Simulation summary

1. rhombohedral Al$_{7}$P$_{2}$N$_{3}$Sb$_{2}$ [R3m]: DFT-PBEsol density of states within about 0.4 eV of the Fermi level 0.251 states/eV per atom